Simulation summary

At the rVV10 level, PbGeCTe (R3m, no. 160) (remark: doubtful) shows a c of 24.96 Å.

At the DFT-PBEsol level, KBaZrNbO6 (F-43m) (on the lattice of KBaTiNbO6) (remark: doubtful) shows an orientationally averaged effective hole mass (harmonic average) of 1.291 m_0.

At the DFT (LDA) level, trigonal GeSb4Te7 (remark: doubtful: the gap is so narrow that the bands may be crossed or inverted) shows a calculated min. direct gap of 0.117 eV.

At the PET-OMat-S (machine-learned potential) level, BiO2 (P4_2/mnm, no. 136) (uniaxial strain ∥ [001]: +2.4%) shows an E(ε) − E(0) of 4.208 meV atom⁻¹ and a uniaxial stress σ (positive in tension) of 3.517 GPa.

According to DFT (LDA), BiSbSTe2 (R3m) (remark: doubtful: the gap is so narrow that the bands may be inverted) has a m_e* of 0.48 m_0.

According to DFT-PBE, HfNbN2 (P-6m2, no. 187) has a N(E) within ~0.2 eV of E_F of 0.349 states/eV per atom and an average v_F of 4.525 10⁵ m/s.

According to vdW-DF-C09, Mg2Ni (Fm-3m) (remark: doubtful: it includes the strain energy of another functional's geometry) has a relative energy E_rel (reference: P6222 structure) of 308.8 meV atom⁻¹.

According to DFT-r2SCAN, SiGa (F-43m, no. 216) (remark: doubtful) has a relative energy E_rel (reference: I-4m2 structure) of -42.02 meV atom⁻¹.

At the DFT-PBE level, cubic GaSb shows a volume per atom of 30.1 Å^3/atom.

According to PBE+D3, K2SeBr6 (Fm-3m, no. 225) (uniaxial strain ∥ [111]: +2%) has a calculated min. direct gap of 1.956 eV.

At the PBE+D3(BJ) level, PtBi2 (P31m, no. 157) shows a N(E) within ~0.4 eV of E_F of 0.425 states/eV per atom.

At the DFT-r2SCAN level, a sheet of InSbTe3 shows an E_vac − E_F of 5.28 eV.

Experiment gives CdTe (F-43m) a shear modulus of 14 GPa (polycrystal, 298 K) and a Young's modulus of 38.4 GPa. According to DFT-PBE, wurtzite CdTe (P63mc) has a G_Hill of 12.92 GPa, an E_VRH of 34.49 GPa, an elastic stiffness coefficient c11 of 53.05 GPa, an elastic stiffness coefficient c12 of 28.19 GPa and an elastic stiffness coefficient c13 of 22.35 GPa.

According to DFT-PBEsol, ZnSeO3 (Pbca, no. 61) (uniaxial [100] strain of +2.25%, laterally clamped) has an E(ε) − E(0) of 1.735 meV atom⁻¹ and a uniaxial stress σ (positive in tension) of 2.132 GPa.

According to optB86b-vdW, Fe3TlSe3 (P6_3/m, no. 176) (spins antiparallel between neighbouring (0001) planes) has a N(E) within ~0.4 eV of E_F of 0.913 states/eV per atom and a largest atomic spin magnetic moment of 2.100 μ_B.

At the Stillinger-Weber (force field) level, Hg2SSe (P3m1, no. 156) (remark: without LO-TO splitting) shows a highest Γ-point phonon frequency of 341 1/cm.

At the DFT-PBEsol level, InBP2 (R3m, no. 160) shows a theoretical density of 4.359 g cm⁻³, a mean nearest-neighbour (NN) spacing of 2.118 Å, a lattice constant a of 3.629 Å, a c of 18.80 Å and an average distance from the P site to its first coordination shell of 2.115 Å.

According to DFT-PBEsol, SnSiO4 (F-43m, no. 216) (remark: without LO-TO splitting) has a highest Γ-point phonon frequency of 1080 1/cm.

At the DFT-PBEsol level, Pd2AgCu (Fm-3m, no. 225) (remark: doubtful) shows a N(E) within ~0.2 eV of E_F of 0.546 states/eV per atom.

At the HSE06@PBE level, CaAl2HfO6 (Imm2, no. 44) (under 3 GPa pressure) shows a calculated electronic band gap of 6.05 eV.

According to HSE06@PBE, an ultrathin sheet of AlN has an ionisation energy of 6.23 eV.

According to DFT-PBEsol, Pd2NiB3 (Cmcm, no. 63) (uniaxial strain ∥ [010]: +2%) has a lattice constant a of 3.155 Å, a lattice constant b of 23.64 Å, a c of 3.038 Å, a theoretical density of 8.910 g cm⁻³, a mean nearest-neighbour (NN) spacing of 1.999 Å and a shortest B–neighbor distance in the first coordination shell of 1.746 Å.

According to DFT-PBE, NaCuInS3 (Imm2) has a N(E) within ~0.2 eV of E_F of 0.424 states/eV per atom.

At the SevenNet-l3i5 (machine-learned potential) level, Al2SbAs (P-4m2, no. 115) (remark: without LO-TO splitting) shows a highest Γ-point phonon frequency of 330 1/cm.